Computed values

r2SCAN+rVV10 run on HfO₂ (T phase, P42/nmc symmetry), coherent with the (111) plane of the polar phase at +1% biaxial strain, in its own most stable orientation (remark: this method missed its lab check; functionals disagree widely) finished: direction-averaged clamped-strain static permittivity = 115.2, static permittivity normal to the film at fixed strain, with its fourfold axis at about 55° to the film's normal = 52.7, lowest principal clamped static permittivity ε^S = 16.6, intermediate principal component of the static permittivity tensor (clamped) = 75.6, greatest principal value of the static relative permittivity tensor at zero strain change = 253.5
r2SCAN+rVV10 run on tetragonal (P42/nmc) Hf0.5Zr0.5O2 with Ti on 6.25% of the cation sites, clamped to the polar phase's (111) plane at +1% biaxial strain, in its own lowest orientation, one quasi-random Hf15Zr15Ti2O64 cell (remark: this method missed its lab check; the tetragonal cell is distorted, and is tetragonal only on average) finished: direction-averaged clamped-strain static permittivity = 55.0, static permittivity normal to the film at fixed strain, with its fourfold axis at about 55° to the film's normal = 54.0, lowest principal clamped static permittivity ε^S = 18.8, intermediate principal component of the static permittivity tensor (clamped) = 58.8, greatest principal value of the static relative permittivity tensor at zero strain change = 87.2
DFT-LDA run on monoclinic (P21/c) HfO2 with Y on 6.25% of the cation sites and Ta on 6.25% of the cation sites, clamped to the polar phase's (001) plane at 0% biaxial strain, in its own lowest orientation, one quasi-random Hf28Y2Ta2O64 cell (remark: not checked against measurements) finished: direction-averaged clamped-strain static permittivity = 17.9, clamped static out-of-plane κ for the long axis along the film normal and the 2-fold axis in the film plane = 14.8, orientationally averaged ε∞ = 5.04, lowest principal clamped static permittivity ε^S = 14.5, intermediate principal component of the static permittivity tensor (clamped) = 19.1, greatest principal value of the static relative permittivity tensor at zero strain change = 20.1
DFT-LDA run on Ga-doped monoclinic ZrO₂ (P21/c) with Ga on 12.5% of cation sites and charge-compensating vacancies on 3.12% of O sites, 0% biaxial strain relative to the polar phase's (001) plane, lowest-energy orientation for this phase, one Zr₂₈Ga₄O₆₂ SQS cell (remark: not checked against measurements) finished: direction-averaged clamped-strain static permittivity = 19.5, clamped static out-of-plane κ for the long axis along the film normal and the 2-fold axis in the film plane = 16.5, orientationally averaged ε∞ = 5.21, lowest principal clamped static permittivity ε^S = 16.4, intermediate principal component of the static permittivity tensor (clamped) = 20.4, greatest principal value of the static relative permittivity tensor at zero strain change = 21.6
r2SCAN+rVV10 run on (In, Nb) co-doped monoclinic ZrO₂ (P21/c) with 12.5% In and 12.5% Nb on the cation sites, fully relaxed Zr₂₄In₄Nb₄O₆₄ supercell, one special quasi-random structure finished: direction-averaged clamped-strain static permittivity = 21.1, lowest principal clamped static permittivity ε^S = 16.7, intermediate principal component of the static permittivity tensor (clamped) = 22.7, greatest principal value of the static relative permittivity tensor at zero strain change = 23.9
r2SCAN+rVV10 run on Al-doped t-ZrO₂ (P42/nmc) with 6.25% cation substitution, 1.56% charge-compensating and 3.12% uncompensated O vacancies per O site, fully relaxed Zr₃₀Al₂O₆₁ supercell, one special quasi-random structure (remark: this method missed its lab check) finished: direction-averaged clamped-strain static permittivity = 39.3, lowest principal clamped static permittivity ε^S = 20.4, intermediate principal component of the static permittivity tensor (clamped) = 45.1, greatest principal value of the static relative permittivity tensor at zero strain change = 52.4
r2SCAN+rVV10 run on polar o-Hf₀.₅Zr₀.₅O₂ with 6.25% of the cations replaced by Ca and 3.12% of the O sites left vacant as compensation, film orientation (111), -2% biaxial strain, Hf₁₅Zr₁₅Ca₂O₆₂ simulation cell, one quasi-random structure (remark: not checked against measurements) finished: direction-averaged clamped-strain static permittivity = 22.5, static relative permittivity εr along the film normal at constant strain = 24.2, orientationally averaged ε∞ = 4.77, static k value along the long a-axis at fixed strain = 19.2, εb at fixed strain (static) = 21.9, static relative permittivity εr along the polar c-axis at constant strain = 26.3
r2SCAN+rVV10 run on polar orthorhombic (Pca21) ZrO₂ with La on 3.12% of the cation sites and F on 1.56% of the anion sites, fully relaxed Zr₃₁LaO₆₃F supercell, one special quasi-random structure finished: direction-averaged clamped-strain static permittivity = 25.4, static k value along the long a-axis at fixed strain = 21.6, εb at fixed strain (static) = 27.2, static relative permittivity εr along the polar c-axis at constant strain = 27.4